DFT results

Crystal; System; Functional; Remark; Isotropic ⁶⁹Ga hyperfine coupling [MHz]; Principal ⁶⁹Ga hyperfine value (smallest in size) [MHz]; Principal ⁶⁹Ga hyperfine value (middle in size) [MHz]; Principal ⁶⁹Ga hyperfine value (largest in size) [MHz]
amorphous Ga2O3 (a-Ga2O3); "Ga atom (neighbours O at 1.87, 1.90, 1.91 and 1.94 Å; nearest metal Ga at 2.69 Å; 1.67 Å from the defect) at an O vacancy (charge +1; the missing O was bonded to 2 Ga; nearest metals Ga at 1.7 Å, Ga at 1.9 Å, Ga at 3.0 Å, Ga at 3.5 Å and Ga at 3.6 Å)"; LAK on r2SCAN geometries; "not checked against measurements; a learned potential made the glass; the isotropic part lacks core polarization; this form is never the stable one in HSE06"; 112; 95.0; 97.0; 144
gallium zinc oxide (amorphous, 1 Ga per 2 Zn); "Ga atom (neighbours O at 1.82, 1.87 and 1.90 Å; nearest metal Zn at 2.74 Å; 2.55 Å from the defect) with the most spin in its sphere at interstitial H (charge 0; as a hydroxyl; nearest metals Ga at 2.4 Å, Zn at 2.5 Å, Ga at 2.6 Å, Zn at 2.7 Å and Zn at 2.8 Å)"; DFT-r2SCAN; "not checked against measurements; a learned potential made the glass; this method's Ga and In couplings were 30 to 70% too small in two measured radicals; the isotropic part lacks core polarization; this form is never the stable one in HSE06"; 1716; 1653; 1655; 1841
amorphous InGaZnO4 of low density (5.24 g/cm³); "Ga atom (neighbours O at 1.81, 1.82 and 1.85 Å; nearest metal Zn at 3.05 Å; 1.92 Å from the defect) at an O vacancy (charge +1; the missing O was bonded to 2 Ga and 2 Zn; nearest metals Ga at 1.7 Å, Ga at 1.9 Å, Zn at 2.5 Å, Zn at 3.3 Å and Zn at 3.7 Å)"; HSE06 on r2SCAN geometries; "not checked against measurements; a learned potential made the glass; this method's Ga and In couplings were 30 to 70% too small in two measured radicals; the isotropic part lacks core polarization; this form is never the stable one in HSE06"; 563; 521; 525; 643
amorphous In-Ga-Zn oxide (In:Ga:Zn = 2:3:1); "Ga atom (neighbours O at 1.85, 1.88 and 1.91 Å; nearest metal Ga at 3.00 Å; 2.28 Å from the defect) with the most spin in its sphere at an O vacancy holding one H (charge 0; as H on metal; the missing O was bonded to 1 In, 1 Ga and 1 Zn; nearest metals In at 1.9 Å, Zn at 2.1 Å, Ga at 2.3 Å, In at 3.3 Å and In at 3.4 Å)"; HSE06 on r2SCAN geometries; "not checked against measurements; a learned potential made the glass; it may ionize in a larger cell; this method's Ga and In couplings were 30 to 70% too small in two measured radicals; the isotropic part lacks core polarization; this form is never the stable one in HSE06"; 3450; 3367; 3369; 3615
gallium zinc oxide (amorphous, 1 Ga per 5 Zn); "Ga atom (neighbours O at 1.82, 1.84, 1.86 and 1.88 Å; nearest metal Zn at 2.80 Å; 2.32 Å from the defect) at an O vacancy (charge +1; the missing O was bonded to 1 Ga and 3 Zn; nearest metals Zn at 1.4 Å, Zn at 2.1 Å, Zn at 2.2 Å, Ga at 2.3 Å and Zn at 3.4 Å)"; LAK on r2SCAN geometries; "not checked against measurements; a learned potential made the glass; the isotropic part lacks core polarization; this form is never the stable one in HSE06"; -44.6; -43.0; -45.2; -45.5
amorphous mixed oxide of indium, gallium and zinc in the atomic proportions 1:3:6; "Ga atom (neighbours O at 1.85, 1.88, 1.92 and 2.02 Å; H at 1.85 Å; nearest metal Zn at 2.86 Å; 1.85 Å from the defect) at an O vacancy holding one H (charge 0; as H on metal; the missing O was bonded to 1 In, 1 Ga and 2 Zn; nearest metals Zn at 1.7 Å, Zn at 1.9 Å, Ga at 2.2 Å, In at 2.3 Å and Zn at 2.8 Å)"; LAK on r2SCAN geometries; "not checked against measurements; a learned potential made the glass; it may ionize in a larger cell; the isotropic part lacks core polarization; this form is never the stable one in HSE06"; 212; 197; 198; 241
gallium zinc oxide (amorphous, 5 Ga per 1 Zn); "Ga atom (neighbours O at 1.80, 1.83, 1.88 and 1.89 Å; nearest metal Ga at 3.07 Å; 4.41 Å from the defect) at an O vacancy holding one H (charge 0; as H on metal; the missing O was bonded to 3 Ga; nearest metals Ga at 1.6 Å, Ga at 1.7 Å, Ga at 1.9 Å, Zn at 3.2 Å and Ga at 3.3 Å)"; LAK on r2SCAN geometries; "not checked against measurements; a learned potential made the glass; the isotropic part lacks core polarization; this form is never the stable one in HSE06"; 194; 186; 187; 211
gallium zinc oxide (amorphous, 1 Ga per 1 Zn); "Ga atom (neighbours O at 1.88, 1.88 and 1.89 Å; nearest metal Zn at 2.94 Å; 1.81 Å from the defect) with the most spin in its sphere at an O vacancy (charge +1; the missing O was bonded to 2 Ga and 1 Zn; nearest metals Ga at 1.8 Å, Zn at 2.5 Å, Ga at 2.7 Å, Zn at 3.6 Å and Ga at 3.7 Å)"; DFT-r2SCAN; "not checked against measurements; a learned potential made the glass; this method's Ga and In couplings were 30 to 70% too small in two measured radicals; the isotropic part lacks core polarization; this form is never the stable one in HSE06"; 3467; 3386; 3387; 3626
gallium zinc oxide (amorphous, 2 Ga per 1 Zn); "Ga atom (neighbours O at 1.81, 1.85, 1.88 and 1.88 Å; nearest metal Ga at 3.01 Å; 4.17 Å from the defect) at an O vacancy (charge +1; the missing O was bonded to 2 Ga and 1 Zn; nearest metals Ga at 1.5 Å, Zn at 2.3 Å, Ga at 2.4 Å, Ga at 3.0 Å and Ga at 3.1 Å)"; DFT-r2SCAN; "not checked against measurements; a learned potential made the glass; this method's Ga and In couplings were 30 to 70% too small in two measured radicals; the isotropic part lacks core polarization; this form is never the stable one in HSE06"; 51.0; 47.9; 48.6; 56.6
amorphous mixed oxide of indium, gallium and zinc in the atomic proportions 1:4:1; "Ga atom (neighbours O at 1.89, 1.93, 1.98 and 2.18 Å; nearest metal Ga at 2.68 Å; 5.16 Å from the defect) with the most spin in its sphere at an O vacancy holding one H (charge 0; as H on metal; the missing O was bonded to 2 Ga; nearest metals Ga at 1.8 Å, Ga at 2.5 Å, Zn at 2.7 Å, Ga at 2.8 Å and Zn at 3.0 Å)"; DFT-r2SCAN; "not checked against measurements; a learned potential made the glass; this method's Ga and In couplings were 30 to 70% too small in two measured radicals; the isotropic part lacks core polarization; this form is never the stable one in HSE06"; 2707; 2649; 2652; 2820
indium gallium oxide (amorphous, 1 In per 5 Ga); "Ga atom (neighbours O at 1.84, 1.84, 1.85 and 1.90 Å; nearest metal Ga at 3.17 Å; 4.08 Å from the defect) at an O vacancy (charge +1; the missing O was bonded to 3 Ga; nearest metals Ga at 1.6 Å, Ga at 1.8 Å, Ga at 2.1 Å, Ga at 3.2 Å and Ga at 3.9 Å)"; DFT-r2SCAN; "not checked against measurements; a learned potential made the glass; this method's Ga and In couplings were 30 to 70% too small in two measured radicals; the isotropic part lacks core polarization; this form is never the stable one in HSE06"; 71.1; 67.6; 67.7; 78.1
indium gallium oxide (amorphous, 1 In per 1 Ga); "Ga atom (neighbours O at 1.82, 1.85, 1.86 and 1.87 Å; nearest metal Ga at 3.05 Å; 4.58 Å from the defect) at an O vacancy (charge +1; the missing O was bonded to 3 Ga; nearest metals Ga at 1.8 Å, Ga at 2.0 Å, Ga at 2.5 Å, In at 3.4 Å and Ga at 3.9 Å)"; LAK on r2SCAN geometries; "not checked against measurements; a learned potential made the glass; it may ionize in a larger cell; the isotropic part lacks core polarization; this form is never the stable one in HSE06"; 122; 118; 118; 129